At the r2SCAN meta-GGA level, BiSbO3 [Pna21] (-3% uniaxial strain along [100]) shows a strain energy E<sub>s</sub> of 3.459 meV atom⁻¹ and a σ<sub>uniaxial</sub> (tensile > 0) of -1.989 GPa.

At the DFT (PBEsol) level, rhombohedral CsLaS<sub>2</sub> [No. 160] shows a ΔH<sub>f</sub> of -1.89 eV per atom.

According to r2SCAN meta-GGA, tetragonal Co<sub>2</sub>TaSi<sub>2</sub> [No. 139] has a mean density of states in a window of roughly ±0.2 eV centred on E<sub>F</sub> of 0.412 states/eV per atom, a directionally averaged bare plasma frequency of 4.720 eV, a basal-plane Drude plasma energy ħω_p of 3.954 eV, a Drude plasma energy ħω_p along the c axis of 5.963 eV, an orientationally averaged ρλ figure of merit of 11.92 10⁻¹⁶ Ω m² and a resistivity–mean free path product in the basal plane of 16.09 10⁻¹⁶ Ω m².

At the SCAN+rVV10 level, AlInSb2 [P-4m2] shows a V/N of 31.6 A^3/atom.

At the HSE06 hybrid DFT level, W6MoSn [Pm-3] shows a frequency of the lowest Γ-point optical mode (negative values denote imaginary frequencies) of 91.08 1/cm.

According to MACE-MPA-0 (machine-learned potential), TaSnSe2 [P-6m2] (-0.75% uniaxial strain along [1-100]) has a strain energy E<sub>s</sub> of 0.424 meV atom⁻¹ and a σ<sub>uniaxial</sub> (tensile > 0) of -0.751 GPa.

At the DFT (PBEsol) level, orthorhombic Ca<sub>2</sub>ZnO<sub>3</sub> [No. 62] shows a bulk elastic modulus of 113 GPa.

At the r2SCAN meta-GGA level, HgHfO3 [R-3c] shows a m<sub>h</sub>* (harmonic average over directions) of 3.449 m0 and a highest Gamma-point phonon wavenumber of the calculated cell of 763.5 1/cm.

According to HSE06 hybrid DFT, monoclinic Na<sub>4</sub>Hg<sub>4</sub>TeSe<sub>3</sub> [No. 8] (remark: doubtful: it includes the strain energy of another functional's geometry) has a mixing energy relative to NaHgSe and NaHgTe in the C2/m structure of 2.393 meV atom⁻¹.

At the PET-OMAD-S (machine-learned potential) level, rhombohedral Cd<sub>4</sub>S<sub>3</sub>Te [No. 160] shows a V/N of 26.9 A^3/atom.

At the HSE06 hybrid DFT level, tetragonal CuAl<sub>3</sub>As<sub>2</sub>Se<sub>2</sub> [No. 115] (cell parameters taken from CuAl<sub>3</sub>As<sub>2</sub>Te<sub>2</sub>) shows a calculated smallest valence-to-conduction band gap at the same k-point of 1.488 eV.

At the r2SCAN meta-GGA level, Pb5C2Ge3 [Cm] shows a V/N of 26.1 A^3/atom.